Within r²SCAN, an O atom (bonded to 2 In and 1 Ga; 3.41 Å from the defect) at interstitial H (charge -1; as a hydroxyl; nearest metals Ga at 2.4 Å, In at 2.5 Å, Zn at 2.5 Å, In at 2.8 Å and In at 2.8 Å) in a-InGaZnO4 obtained at a quenching rate of 270 K ps⁻¹ (remark: not checked against measurements; a learned potential made the glass; metals trap two of the electrons, and in HSE06 such forms are almost never as stable as charge +1; includes a lasting rearrangement of the glass; without the cell's charged background, about 0.2 eV higher per unit of positive charge; with the core hole its sign may differ) is found to have an initial-state O 1s binding-energy shift (relative to its element's mean in the defect-free film) of -0.32 eV and an initial-state O 1s binding-energy shift (relative to the same atom without the defect) of -0.78 eV.